Calculated properties

According to transition-state theory with Eckart tunneling on ωB97M-V//ωB97X-D3(BJ), the gas-phase formation of WClF₄ and HCl from WCl₂F₃ and HF by protonolysis (remark: this method missed its lab check on rates; overstated, as the saddle lies below the reactants; strong spin-orbit coupling is left out) has a log10 of the reaction probability per collision (100 °C, high-pressure limit) of -1.8, a log10 of the reaction probability per collision (200 °C, high-pressure limit) of -2.4, a log10 of the reaction probability per collision (300 °C, high-pressure limit) of -2.7 and a log10 of the reaction probability per collision (400 °C, high-pressure limit) of -3.0.
At the transition-state theory with Eckart tunneling on ωB97M-V//ωB97X-D3(BJ) level, the gas-phase protolysis Sc(N(CH₃)₂)3 + N₂H₄ → Sc(N(CH₃)₂)2(NH₂NH) + HN(CH₃)₂ (remark: this method missed its lab check on rates; in ωB97M-V at 300 °C it's limited by collisions, so only an upper bound; overstated, as the saddle lies below the reactants) shows a log10 of the reaction probability per collision (100 °C, high-pressure limit) of 0.0, a log10 of the reaction probability per collision (200 °C, high-pressure limit) of 0.0, a log10 of the reaction probability per collision (300 °C, high-pressure limit) of 0.0 and a log10 of the reaction probability per collision (400 °C, high-pressure limit) of -0.2.
According to transition-state theory with Eckart tunneling on ωB97M-V//ωB97X-D3(BJ), the gas-phase formation of AlF₃ and CH₄ from Al(CH₃)F₂ and HF by protonolysis (remark: this method missed its lab check on rates; overstated, as the saddle lies below the reactants) has a log10 of the reaction probability per collision (100 °C, high-pressure limit) of -1.5, a log10 of the reaction probability per collision (200 °C, high-pressure limit) of -2.0, a log10 of the reaction probability per collision (300 °C, high-pressure limit) of -2.3 and a log10 of the reaction probability per collision (400 °C, high-pressure limit) of -2.5.
At the transition-state theory with Eckart tunneling on ωB97M-V//ωB97X-D3(BJ) level, the gas-phase reaction Ru(EtCp)(dmpd) + Si(NH2)4 → Ru(EtCp)(NH2) + Si(NH2)3(CH(C(CH2)(CH3))2) (second reactant: a molecular model of an amino group; surface modeled: silicon nitride; dmpd: 2,4-dimethylpentadienyl) (remark: not checked against measurements; another of the model's groups binds in the highest saddle, which may lie too low) shows a log10 of the reaction probability per collision (100 °C, high-pressure limit) of -37.7, a log10 of the reaction probability per collision (200 °C, high-pressure limit) of -30.0, a log10 of the reaction probability per collision (300 °C, high-pressure limit) of -26.1 and a log10 of the reaction probability per collision (400 °C, high-pressure limit) of -23.3.
According to transition-state theory with Eckart tunneling on ωB97M-V//ωB97X-D3(BJ), the gas-phase oxidative addition of CH₃OH to Ir(Me-amd)(CO)₂ to give IrH(Me-amd)(CH₃O)(CO)₂ (Me-amd: N,N'-dimethylacetamidinate) (remark: this method missed its lab check on rates; may be far slower at low pressure) has a log10 of the reaction probability per collision (100 °C, high-pressure limit) of -26.5, a log10 of the reaction probability per collision (200 °C, high-pressure limit) of -22.2, a log10 of the reaction probability per collision (300 °C, high-pressure limit) of -19.3 and a log10 of the reaction probability per collision (400 °C, high-pressure limit) of -17.2.
According to transition-state theory with Eckart tunneling on ωB97M-V//ωB97X-D3(BJ), the gas-phase protolysis MoO2(acac)2 + (CH3)3CNH2 → MoO2((CH3)3CNH)(acac) + Hacac (Hacac: acetylacetone (enol), acac: acetylacetonate) (remark: this method missed its lab check on rates) has a log10 of the reaction probability per collision (100 °C, high-pressure limit) of -9.1, a log10 of the reaction probability per collision (200 °C, high-pressure limit) of -8.7, a log10 of the reaction probability per collision (300 °C, high-pressure limit) of -8.4 and a log10 of the reaction probability per collision (400 °C, high-pressure limit) of -8.2.
According to transition-state theory with Eckart tunneling on ωB97M-V//ωB97X-D3(BJ), the gas-phase formation of Ti(OH)₃F and HF from Ti(OH)₂F₂ and H₂O by protonolysis (remark: this method missed its lab check on rates) has a log10 of the reaction probability per collision (100 °C, high-pressure limit) of -10.2, a log10 of the reaction probability per collision (200 °C, high-pressure limit) of -9.2, a log10 of the reaction probability per collision (300 °C, high-pressure limit) of -8.5 and a log10 of the reaction probability per collision (400 °C, high-pressure limit) of -8.0.
At the transition-state theory with Eckart tunneling on ωB97M-V//ωB97X-D3(BJ) level, the gas-phase addition MoO2Cl2 + SiCl(CH3)3 → MoO(Si(CH3)3(O))Cl3 (remark: not checked against measurements; may be far slower at low pressure) shows a log10 of the reaction probability per collision (100 °C, high-pressure limit) of -18.4, a log10 of the reaction probability per collision (200 °C, high-pressure limit) of -15.9, a log10 of the reaction probability per collision (300 °C, high-pressure limit) of -14.2 and a log10 of the reaction probability per collision (400 °C, high-pressure limit) of -13.0.
According to transition-state theory with Eckart tunneling on ωB97M-V//ωB97X-D3(BJ), the ligand redistribution NbBr₅(g) + SiH(CH₃)₃(g) → NbHBr₄(g) + SiBr(CH₃)₃(g) (remark: not checked against measurements) has a log10 of the reaction probability per collision (100 °C, high-pressure limit) of -10.5, a log10 of the reaction probability per collision (200 °C, high-pressure limit) of -9.6, a log10 of the reaction probability per collision (300 °C, high-pressure limit) of -8.9 and a log10 of the reaction probability per collision (400 °C, high-pressure limit) of -8.4.
At the transition-state theory with Eckart tunneling on ωB97M-V//ωB97X-D3(BJ) level, the gas-phase ligand exchange SiHF3 + SiH4 → SiH2F2 + SiH3F (remark: not checked against measurements) shows a log10 of the reaction probability per collision (100 °C, high-pressure limit) of -28.1, a log10 of the reaction probability per collision (200 °C, high-pressure limit) of -22.9, a log10 of the reaction probability per collision (300 °C, high-pressure limit) of -19.5 and a log10 of the reaction probability per collision (400 °C, high-pressure limit) of -17.1.
At the transition-state theory with Eckart tunneling on ωB97M-V//ωB97X-D3(BJ) level, the ligand redistribution SiH₂I₂(g) + SiF₄(g) → SiHFI₂(g) + SiHF₃(g) (remark: not checked against measurements) shows a log10 of the reaction probability per collision (100 °C, high-pressure limit) of -29.1, a log10 of the reaction probability per collision (200 °C, high-pressure limit) of -24.0, a log10 of the reaction probability per collision (300 °C, high-pressure limit) of -20.7 and a log10 of the reaction probability per collision (400 °C, high-pressure limit) of -18.4.
According to transition-state theory with Eckart tunneling on ωB97M-V//ωB97X-D3(BJ), the gas-phase protolysis WOCl3I + HI → WOCl2I2 + HCl (remark: this method missed its lab check on rates) has a log10 of the reaction probability per collision (100 °C, high-pressure limit) of -12.5, a log10 of the reaction probability per collision (200 °C, high-pressure limit) of -10.8, a log10 of the reaction probability per collision (300 °C, high-pressure limit) of -9.7 and a log10 of the reaction probability per collision (400 °C, high-pressure limit) of -8.9.
According to transition-state theory with Eckart tunneling on ωB97M-V//ωB97X-D3(BJ), the gas-phase protolysis Ir(acac)(CO)2 + PH3 → Ir(PH2)(CO)2 + Hacac (Hacac: acetylacetone (enol), acac: acetylacetonate) (remark: this method missed its lab check on rates; in ωB97M-V at 300 °C it's limited by the products' separation, so only an upper bound) has a log10 of the reaction probability per collision (100 °C, high-pressure limit) of -18.3, a log10 of the reaction probability per collision (200 °C, high-pressure limit) of -13.9, a log10 of the reaction probability per collision (300 °C, high-pressure limit) of -11.0 and a log10 of the reaction probability per collision (400 °C, high-pressure limit) of -9.2.
According to transition-state theory with Eckart tunneling on ωB97M-V//ωB97X-D3(BJ), the gas-phase protolysis Ta((CH3)3CN)(N(CH3)2)3 + (CH3)2NNH2 → Ta(CH3N(CH3)NH)((CH3)3CN)(N(CH3)2)2 + HN(CH3)2 (remark: this method missed its lab check on rates) has a log10 of the reaction probability per collision (100 °C, high-pressure limit) of -9.4, a log10 of the reaction probability per collision (200 °C, high-pressure limit) of -9.0, a log10 of the reaction probability per collision (300 °C, high-pressure limit) of -8.7 and a log10 of the reaction probability per collision (400 °C, high-pressure limit) of -8.5.